With r²SCAN with HSE06 band edges, we obtain for N on O's site in CdZnO2 in Pna21 (site 4a at 0.1 0.14 0.41) a 300 K emission peak width (FWHM) for capture of a VBM hole by the -1 charge state of 0.34 eV.
With r²SCAN with HSE06 band edges, we obtain for the V_Al defect in monoclinic Ga3AlN4 in No. 6 a luminescence band width at 300 K for capture of an electron by the defect with charge -2 of 0.46 eV.
With r²SCAN with HSE06 band edges, we obtain for the Cr_Sc defect in triclinic Au3ScO6 in No. 2 a luminescence band width at 300 K for capture of an electron by the defect with charge +1 of 0.35 eV.
Calculations on Ba on In's site in ZnInGaO4 in R3m with HSE (remark: further charges may be stable) yield a luminescence band width at 300 K for capture of an electron by the defect with charge 0 of 0.55 eV.